DFT results

According to PET-OMat-S (machine-learned potential), a Re-on-Fe substitution in CuAl2-type iron distannide (1 in every 8 substituted) (remark: not the ground state) has an energy of substitution of 0.7 eV. At the PBEsol level, a N-on-O substitution (next to 2 Ti and 1 V) in tungsten titanium vanadium oxide WTi2VO8 (Cmmm) (1 in every 16 substituted) (remark: not the ground state) shows an energy of substitution of 3.1 eV. At the r²SCAN level, a Ni-on-Ta substitution (6-fold site) in TaN (tantalum nitride) (P-62m) (1 in every 18 substituted) shows an energy of substitution of 3.9 eV. According to r²SCAN, a vanadium-on-Ti substitution in titanium nitride Ti4N5 (I4/m) (1 in every 16 substituted) has an energy of substitution of 1.5 eV. According to r²SCAN, a Sb-on-P substitution in strontium magnesium phosphide Sr3MgP (Pm-3m) (1 in every 8 substituted) has an energy of substitution of 1.1 eV. According to OFR2, a Sb-on-Sn substitution in tantalum tin selenide TaSnSe2 (P-6m2) (1 in every 9 substituted) (remark: doubtful: it includes the strain energy of another functional's geometry) has an energy of substitution of 0.2 eV. At the r²SCAN level, an Al-on-Zn substitution in potassium lithium zinc oxide KLiZnO2 (C2/m) (1 in every 6 substituted) shows an energy of substitution of -1.9 eV. At the LDA level, a Hf-on-Ca substitution (14-fold site) in intermetallic SrCa8Mg4 (C2/m) (1 in every 16 substituted) (remark: doubtful: it includes the strain energy of another functional's geometry) shows an energy of substitution of 2.1 eV. At the PET-OMAD-S (machine-learned potential) level, Sn substituting for P in Ag5PO4Se (P4/nmm) (1 in 4) shows an energy of substitution of 4.7 eV. At the SCAN+rVV10 level, a N-on-O substitution (site 3 of 4) in titanium oxide Ti6O7 (C2/m) (1 in every 14 substituted) (remark: doubtful: it includes the strain energy of another functional's geometry) shows an energy of substitution of 2.8 eV. According to PBEsol, a Sn-on-Bi substitution in In2PBi (I-42d) (1 in every 8 substituted) has an energy of substitution of 0.5 eV. At the PET-OMat-S (machine-learned potential) level, a Cu-on-Ni substitution (next to 4 Fe, 4 Ni and 4 Pt) in intermetallic Fe3CoPtNi3 (P4mm) (1 in every 12 substituted) shows an energy of substitution of 0.2 eV. According to r²SCAN, a Ni-on-Rh substitution (14-fold site) in yttrium rhodium arsenide Y2Rh5As2 (P4/mmm) (1 in every 20 substituted) has an energy of substitution of 0.5 eV. According to r²SCAN, a N-on-O substitution (next to 2 Al, 1 Fe and 1 Mg) in magnesium iron aluminum oxide MgFeAlO4 (Imma) (1 in every 16 substituted) has an energy of substitution of 5.0 eV. At the r2SCAN+SOC level, a Cu-on-Ag substitution (next to 10 Ag and 2 Sn) in intermetallic Ag8Sn (I4/mmm) (1 in every 24 substituted) (remark: doubtful: it includes the strain energy of another functional's geometry) shows an energy of substitution of 0.4 eV. According to HSE06, Bi substituting for W (5-fold site) in La2W2O9 (P-1) (1 in 4) (remark: doubtful: two programs disagree under PBEsol) has an energy of substitution of 8.2 eV. At the r²SCAN level, a Ba-on-Rb substitution (site 3 of 3) in rubidium potassium zinc germanide Rb3KZn2Ge2 (Pm) (1 in every 12 substituted) shows an energy of substitution of -0.2 eV. At the PBEsol level, Sb substituting for Te (site 1 of 2) in Cd6SSe3Te2 (Pm) (1 in 8) (remark: doubtful) shows an energy of substitution of 1.4 eV. At the HSE06 level, an Ag-on-Mg substitution in intermetallic MgYRh (Pnma) (1 in every 8 substituted) shows an energy of substitution of 0.3 eV. According to r2SCAN+rVV10, an As-on-Sn substitution (site 1 of 2) in intermetallic La12InSn3 (P4/mmm) (1 in every 6 substituted) has an energy of substitution of -0.4 eV. According to r2SCAN+D3(BJ)-ATM, a Si-on-As substitution in Sr2SbSnAs (P-1) (1 in every 6 substituted) (remark: doubtful: it includes the strain energy of another functional's geometry) has an energy of substitution of 2.6 eV. According to r2SCAN+D3(BJ), a S-on-O substitution (site 4 of 4) in niobium vanadium oxide NbVO5 (Pnma) (1 in every 20 substituted) has an energy of substitution of 2.7 eV. According to LDA, a Ge-on-Al substitution in AlGa3NP3 (Pmm2) (1 in every 4 substituted) (remark: doubtful: it includes the strain energy of another functional's geometry) has an energy of substitution of 1.7 eV. At the AM05 level, a Cr-on-W substitution in intermetallic WAl5 (P6322) (1 in every 6 substituted) (remark: doubtful: it includes the strain energy of another functional's geometry) shows an energy of substitution of 0.4 eV.